First-principles data

Ti3NbSi4 in Pmmm by PBEsol → ΔH_f -0.57 eV per atom
CoAsP3 in C2/c by PBE → ΔH_f -0.22 eV per atom
monoclinic MgSnZn₂O₄ (magnesium tin zinc oxide) in No. 12 by r2SCAN → ΔH_f -1.63 eV per atom
tetragonal NbF₅ (niobium fluoride) in No. 87 by PBE+D3(BJ) → ΔH_f -3.01 eV per atom; vs measured: NbF5 (C2/m): formation enthalpy = -1813.8 kJ/mol (298 K)
orthorhombic Hf₂ZrNbO₈ (hafnium zirconium niobium oxide) in No. 25 by PBEsol (remark: doubtful: it includes the strain energy of another functional's geometry) → ΔH_f -3.31 eV per atom
monoclinic Co-Cu-Al compound CoCuAl₂ in No. 10 by PBEsol → ΔH_f -0.19 eV per atom
tetragonal Sr₂NbTiO₆ (strontium niobium titanium oxide) in No. 123 by r2SCAN → ΔH_f -3.29 eV per atom
cubic ScGa₃C (scandium gallium carbide) in No. 221 by PBE → ΔH_f 0.52 eV per atom
tetragonal BaAl₂ZrO₆ (barium aluminum zirconium oxide) in No. 123 by PBE (remark: doubtful: it includes the strain energy of another functional's geometry) → ΔH_f -2.80 eV per atom
In3Ga2P4As in R3m by LAK (remark: doubtful: it includes the strain energy of another functional's geometry) → ΔH_f -0.47 eV per atom
SrZrO2Te in P4/mmm by PBE → ΔH_f -2.19 eV per atom
Ti3CuAl2 in P2/m by LDA → ΔH_f -0.31 eV per atom